Calculated properties

With HSE, we obtain for the (Ga_Al + V_O) complex in θ-Al2O3 in C2/m (charge +1, spin 1/2, on the Al site with 4 O at a mean 1.77 Å and the O site with 3 Al at a mean 1.83 Å, about Cs symmetry, nucleus: Ga with 3 O at 1.83 to 1.87 Å, part of the defect and with the most spin) (remark: this charge is never the stable one) a ⁶⁹Ga quadrupolar coupling constant C_Q of 16.1 MHz, a quadrupolar asymmetry parameter η_Q of 0.79, a N↑ − N↓ in the atom's Voronoi cell of 0.484 electrons, a s-projected spin magnetization within the atom's PAW sphere of 0.119 electrons, an atomic p spin population ρ_p (PAW sphere) of 0.135 electrons and an integrated d spin density inside the atomic PAW sphere of 0.008 electrons. With r²SCAN, we obtain for the Ir_Zr defect in Zr in P6_3/mmc (remark: not checked against measurements) a solution energy of Ir relative to bulk Ir of -0.73 eV. With HSE, we obtain for Be on Ga's site next to a vacancy of O in β-Ga2O3 in C2/m (on the Ga site with 4 O neighbours at a mean 1.84 Å and the O site with 3 Ga neighbours at a mean 1.91 Å, net spin 1 μB at charge 0 and 0 μB at charge -1, in a metastable form at charge -1) (remark: one charge is never the lowest (negative U); the host also self-traps holes; such barriers missed their lab check, and real ones can be far lower) a classical hole trapping barrier from configuration-coordinate potential energy curves, defect charge -1 before capture of 0.74 eV. With r²SCAN, we obtain for the Pd_i defect in Dy2O3 in Ia-3 (remark: this charge state isn't settled) a QTAIM charge of the Pd atom with the defect in the +2 charge state of 0.70 e. With RPBE//rev-vdW-DF2, we obtain for the reaction SiH2Cl2* → SiH2Cl* + Cl* on Ni-terminated δ-Ni2Si(100) (axes b < a < c) precovered with 5.7 CO per nm² (A = 1.05 nm²) (remark: the barrier may be too high, as the path starts above the reactants' lowest state; the saddle has no imaginary mode on a rigid slab; the layer rearranges into a higher form than its reference, and a lower one may exist; the barrier may be too low, as DFT didn't follow the whole path) a transition-state energy relative to the gas-phase reactant of 1.04 eV and a transition-state destabilisation relative to the clean surface, both energies referenced to the gas (positive = less stable) of 1.37 eV. Calculations on Co on Hf's site in HfZrO4 in Cmmm with DD-RSH-CAM (remark: a further charge may be stable; this method missed its lab check) yield a lowest thermodynamically stable charge state of -2 e. Calculations on wurtzite-type GaN with gadolinium substituted on 33.3% of the cation sites (biaxially strained (-1%) (0001) film, single Ga32Gd16N48 SQS, coherent polarization reversal through the layered hexagonal phase) with r2SCAN+rVV10 (remark: 4f levels left out) yield a transition-state cell volume normalized per cation site of 27.22 Å^3, a c/a ratio at the saddle point of 1.642 and a computed E_gap (at the transition state) of 1.6 eV. With binary-encounter-Bethe (BEB) theory on Hartree-Fock orbitals with an ωB97M-V threshold, we obtain for gaseous Se(SiH3) (name: (silyl)selenium) (remark: this method missed its lab check) a maximum total electron-impact ionization cross section of 8.54 Å². Calculations on the (Ge_Si + Se_Si) complex in Si (charge +1, spin 1/2, about C3v symmetry, nucleus: Ge with 3 Si at 2.37 to 2.38 Å and 1 Se at 2.66 Å, part of the defect and with the most spin) with r2SCAN on HSE06 geometries (remark: probably depends on the cell's size) yield a N↑ − N↓ in the atom's Voronoi cell of 0.138 electrons. With r²SCAN, we obtain for beryllium diffusion via vacancies in B2Zr in P6/mmm (Zr-substitutional, in a pair with V_Zr, rich limits at Δμ_i = 0 or zero vacancy formation energy, whichever is reached first, without other compounds) (remark: this method missed its lab check; may not be converged with the cell's size; an upper bound; diffusion in real samples may be far faster) an activation energy of diffusion with equilibrium vacancies, Zr-rich of 9.51 eV and an activation energy of diffusion with equilibrium vacancies, B-rich of 6.31 eV. With r²SCAN, we obtain for one impact of a neutral 25 eV Ar atom on fluorinated monoclinic HfO2(-111), with 18.3 F per nm², after adding 3.1 HF per nm² (incident along the surface normal, aim point 0.1 Å from the topmost Hf, trajectory 0.82 Å from F (1.7 Å above the top) and 0.10 Å from a top Hf, T = 0 K) (remark: not checked against measurements; a longer run might end differently; one trajectory, not a mean) a residual energy change ΔE (relaxed slab and departed species at rest minus unperturbed slab and free projectile) of 1.59 eV. Calculations on MoO2(acac)2 adsorbed on Mo(110) precovered with 14.3 Al per nm² (1.75 nm² cell, acac: acetylacetonate) with optB88-vdW//rev-vdW-DF2 (remark: the same calculation in rev-vdW-DF2 missed its lab check on clean surfaces; an adsorbed state may be short-lived) yield a shift in adsorption energy vs. the clean surface (positive if weaker) of 0.55 eV. With r²SCAN, we obtain for Sc on Ga's site next to Si on Ga's site in wurtzite GaN in P63mc (charge +1, C1 symmetry, atom: the defect's Si, with 4 N as neighbours) an Einstein frequency along the stiffest axis (all other atoms fixed) of 559 1/cm, a second-highest vibrational wavenumber from the single-atom partial Hessian (all other atoms frozen) of 541 1/cm and a lowest vibrational wavenumber from the single-atom partial Hessian (all other atoms frozen) of 524 1/cm. With PBEsol ΔSCF on HSE06 geometries, we obtain for a Si atom (bonded to 1 F at 1.65 Å, 1 N at 1.76 Å and 2 Si at 2.35 to 2.42 Å; bonded to the added F; 1.1 Å into the Si from the interface) at an N vacancy with added 2 F (charge +1; 0.2 Å into the Si from the interface) in a stack of Si3N4 on (001) silicon (remark: atoms' shifts narrowly missed their lab check; one small model of the interface; the frozen core made Si's shifts 12% too large in test molecules) a Si 2p XPS chemical shift from the mean binding energy inside the defect-free silicon of 2.05 eV, an initial-state component of the Si 2p binding-energy shift, referenced to the average peak position inside the pristine silicon of 1.60 eV and a final-state shift ΔE_FS(Si 2p) from the mean line inside defect-free Si of 0.45 eV. Calculations on magnesium cluster containing 4 atoms on alpha-cristobalite SiO2(101), single silanol density 4.9 per nm² (unreacted on the surface) with rev-vdW-DF2 (remark: the same calculation in r2SCAN+rVV10 missed its lab check; may include a change of the surface itself) yield an energy change on going from the flat-lying to the heaped or upright form of -0.52 eV. With r²SCAN, we obtain for the Ca_Ga defect in AsGa (net charge -1 e) (remark: such values missed their lab check, which had only other elements; one k-point can split like atoms by about 0.3 eV) an initial-state E_B(defective) − E_B(pristine) for Ga 2p, averaged over 11 atoms 4.1 Å from the defect center of -0.30 eV. With ωB97M-V/SMD//B3LYP-D4, we obtain for the cleavage of the Si–Si bond in the Si cluster model Si(SiH3)2(OH)-SiH3 by aqueous OH⁻ (1 M etchant, 6 more waters treated explicitly, associative channel) (remark: this method missed its lab check) a gas-phase ΔE_el part of the activation Gibbs energy at 25 °C of 59.5 kJ/mol, an implicit solvation contribution to the free energy barrier at 25 °C of -5.9 kJ/mol, a ΔZPE‡ at 25 °C of -11.7 kJ/mol, a finite-temperature enthalpy correction to the Gibbs free energy barrier (without ZPVE) at 25 °C of -2.4 kJ/mol and a −TΔS contribution to ΔG‡ at 25 °C of 6.0 kJ/mol. With RPBE//rev-vdW-DF2, we obtain for the Rh(211) surface step CH3OH(a) → CH2OH(a) + H(a) (1.7 MeCp/nm² preadsorbed) (A = 1.78 nm²) (remark: the layer has a lower arrangement that the search missed; any barrier to entering the layer is left out) a transition-state energy relative to the gas-phase reactant of 0.60 eV. Calculations on diffusion of the pair of substitutional Ti and a vacancy on Si sites in bulk C11b MoSi2 with GGA-PBEsol (remark: not checked against measurements) yield a migration energy (E_m) of 1.11 eV. Calculations on 7.6×10²⁰ cm⁻³ O-doped SiC (polytype 3C, F-43m, Si-site dopant fraction 1.56%) (ordered neutral dopants, lattice constants fixed at pristine r2SCAN values, dopant site symmetry mm2, SOC neglected) with r²SCAN (remark: not checked against measurements) yield a shift due to doping of the lowest-energy minority-spin level arising from the splitting of the valence band maximum (VBM) of -0.037 eV, a spectral weight of the lowest-lying minority-spin level derived from the valence-band edge of 32 %, a doping-induced energy shift of the second-lowest VBM sublevel, minority spin of 0.018 eV, a spectral weight of the second-lowest VBM-derived level (minority spin) of 32 %, a doping-induced shift of the third-lowest split valence-band-edge level in the minority-spin channel of 0.114 eV and a minority-spin spectral-weight fraction of the third-lowest VBM-derived level of 26 %. With LDA on r2SCAN+rVV10 geometries, we obtain for a Wulff-shaped particle of α-PbO2-type (Pbcn) TiO2 (water chemical potential of -1.5 eV referenced to the isolated H2O molecule at 0 K, from bulk and surface energies alone) (remark: the same calculation in r2SCAN+rVV10 missed its lab check; probably wrong, as the bulk phases come out in the wrong order) an equivalent sphere diameter above which it is more stable than the rutile (P42/mnm) phase (at that phase's density) of 8.9 nm. With r2SCAN on HSE06 geometries, we obtain for the (B_Mg + V_Mg) complex in MgO (charge 0, spin 1/2, about Cs symmetry, nucleus: B with 3 O at 1.39 to 1.45 Å and 2 Mg at 2.40 Å, part of the defect, 3.34 Å from the atom with the most spin) (remark: HSE06, which gave the structure, may spread the hole too far) a boron-11 quadrupole coupling constant (QCC) of 3.43 MHz and a N↑ − N↓ in the atom's Voronoi cell of -0.001 electrons. With HSE06 on r2SCAN geometries, we obtain for an O atom (bonded to 2 In and 1 Zn; 2.95 Å from the defect) at an O vacancy (charge +2; the missing O was bonded to 1 In and 3 Zn; nearest metals Zn at 2.2 Å, In at 2.2 Å, Zn at 2.3 Å, Zn at 2.3 Å and In at 2.8 Å) in a-In–Ga–Zn–O with cation ratio In:Ga:Zn = 5:1:3 (remark: such values missed their lab check; a learned potential made the glass) a nuclear quadrupole coupling constant C_Q of ¹⁷O of 4.66 MHz. With r²SCAN, we obtain for a Ga atom (bonded to 4 O; 3.66 Å from the defect) at an O vacancy holding two H (charge 0; as two H on metals; the missing O was bonded to 3 In and 1 Ga; nearest metals Ga at 1.8 Å, In at 2.3 Å, In at 2.4 Å, In at 2.5 Å and In at 3.6 Å) in a-In–Ga–Zn–O with cation ratio In:Ga:Zn = 10:1:1 (remark: such values missed their lab check; a learned potential made the glass; includes a lasting rearrangement of the glass) a C_Q (e²qQ/h) of ⁷¹Ga of 12.7 MHz and a η_Q of 0.79. Calculations on La,W-codoped polar orthorhombic HfO2 (Pca2₁) with 6.25% La and 3.12% W on the cation sites (zero external stress, one Hf29La2WO64 SQS supercell, one domain, index 1 for the long axis and 3 for the polar axis, pointing along P relative to fluorite) with r2SCAN+rVV10 (remark: not checked against measurements) yield a stress-form piezoelectric constant (e33) of -1.61 C/m2, a stress-form piezoelectric constant (e31) of -2.00 C/m2, a stress-form piezoelectric constant (e32) of -1.53 C/m2, a stress-form piezoelectric constant (e15) of -0.27 C/m2 and a stress-form piezoelectric constant (e24) of 0.63 C/m2. Calculations on the Gd_In defect in AsIn (neutral defects at 1e20 cm⁻³) with HSE06 (partly with r2SCAN force constants) + T-matrix and Boltzmann transport (remark: the same calculation in r2SCAN missed its lab check) yield a phonon thermal conductivity at 300 K with mean free paths limited to 20 nm by boundary scattering of 2.79 W/m-K, a phonon thermal conductivity at 300 K with mean free paths limited to 100 nm by boundary scattering of 5.30 W/m-K and a phonon thermal conductivity at 300 K with mean free paths limited to 1000 nm by boundary scattering of 9.06 W/m-K. Calculations on the band of the wag of NH2 bonded to Si (one mode per cell) at the reacting site before the step N-Hf(NH2)(NMe2)2* + NH3 → N-Hf(NH2)2(NMe2)* + HNMe2 (earlier: Hf(NMe2)4 binds at N-H and loses NMe2 as HNMe2, then NH3 replaces the grafted group's NMe2 with NH2, releasing HNMe2) on β-Si3N4(0001) with 6.0 NH2 and 6.0 NH per nm² (1.5 nm² cell) with GGA-PBEsol (remark: such values missed their lab check in r2SCAN+rVV10; less sure, as it couples to atoms that were held) yield a harmonic frequency ω of 741 1/cm. Calculations on atomic I adsorbed on Ni/Si-terminated NiSi(111) precovered with 1.9 (EtCp) per nm² (A = 1.54 nm²) with optB88-vdW//rev-vdW-DF2 (remark: the same calculation in rev-vdW-DF2 missed its lab check on clean surfaces) yield a surface binding energy of the adsorbate, E_b (negative if bound) of -2.92 eV. Calculations on monoclinic β-Ga2O3 (C2/m) with 8.33% of the Ga atoms replaced by V (3.2×10²¹ cm⁻³) (neutral dopant in a periodic supercell, site coordinated by 6 O, undoped r2SCAN lattice parameters, without SOC) with LAK on r2SCAN geometries (remark: not checked against measurements) yield an energy shift upon doping of the lowest majority-spin level of the split conduction band minimum of 0.206 eV, a spectral weight of the lowest level arising from conduction-band-edge splitting in the majority-spin channel of 88 %, a dopant-induced energy shift of the second-lowest level arising from conduction-band-edge splitting in the majority-spin channel of 0.391 eV and a SW of the second-lowest conduction-band-edge sublevel, majority spin of 8 %. Calculations on a Ga atom (bonded to 4 O at 1.83 to 1.85 Å) in amorphous ternary oxide containing gallium and zinc in a mole ratio of 5 to 1 (sample 8, generated by quenching, no defect introduced) with r²SCAN (remark: such values missed their lab check; a learned potential made the glass) yield a C_Q (e²qQ/h) of ⁷¹Ga of -18.6 MHz and a η_Q of 0.05. Calculations on the band of the O-H stretch of hydrogen-bonded OH bonded to Ga and In (one mode per cell) at the reacting site before the step O-SiH3* + H2O → O-SiH2(OH)* + H2 (earlier: SiH3(NiPr2) binds at O-H and loses NiPr2 as HNiPr2) on amorphous InGaZnO4 with 6.9 OH per nm² (1.2 nm² cell) with r2SCAN+rVV10 (remark: not checked against measurements; one small patch, and a learned potential made the glass) yield an out-of-plane IR intensity per cell of 10 km/mol. With LAK with a full core hole on r2SCAN geometries, we obtain for an O atom (neighbours Ga at 1.83 Å (which has 4 O), Ga at 1.90 Å (4 O), Zn at 1.98 Å (4 O); 3.75 Å from the defect) at an O vacancy (charge 0; the missing O was bonded to 2 Ga and 2 Zn; nearest metals Ga at 1.2 Å, Ga at 1.6 Å, Zn at 2.4 Å, Zn at 2.4 Å and Zn at 3.4 Å) in amorphous ternary oxide containing gallium and zinc in a mole ratio of 1 to 1 (remark: such values missed their lab check; a learned potential made the glass) an O K-edge absorption onset shift relative to the same atom without the defect of -0.29 eV and an O K-edge XANES centroid shift (same atom, with defect minus without) of 0.55 eV.